First-principles data

* the gas-phase dissociative ionization e⁻ + ReO2Me → ReO2⁺ + CH3 + 2 e⁻: r2SCAN-D4//ωB97X-D3(BJ) (remark: not checked against measurements; a ground state's spin is unsure) thermochemical threshold Eth(0 K) 12.46 eV
* single Mo adatom on Ru(0001) with 0.25 ML Pd substituted into the top layer: r2SCAN+rVV10 (remark: the added element's arrangement is assumed) nearest-neighbor Ru distance at the saddle point of the minimum-barrier hop 2.13 Å, hTS of the easiest hop (zero at the clean surface's outermost atom) 1.64 Å, Bader charge at the saddle point of the lowest-barrier hop 0.56 e, magnitude of the adatom's Hirshfeld spin moment at the transition state of the lowest-barrier hop 0.61 μB
* monoclinic HfO2(-111) fluorinated to 18.3 F atoms/nm², N atom (bonded to 2 C and Hf, and to Hf of the surface; N-C 1.48 to 1.49 Å, N-Hf 2.35 Å, N-surface Hf 2.16 Å) of intact adsorbed Hf(NMe2)4, surface coverage 0.76 nm⁻²: HSE06 ΔSCF on r2SCAN+rVV10 geometries (remark: not checked against measurements; the surface is metastable, as it has a lower form; a bond of the surface opens) N 1s binding energy shift relative to N bonded to 2 C and one Hf in gas-phase TDMAH 2.60 eV
* HF-induced splitting of the Si–N bond in a water-solvated silicon nitride cluster (Si(NH2)2F-NHSiH3), explicit solvation by 3 further H2O, 1 mol dm⁻³ etchant, by an associative mechanism: ωB97M-V/SMD//B3LYP-D4 (remark: this method missed its lab check) product complex (PC) electronic energy relative to infinitely separated reactants -188.1 kJ mol⁻¹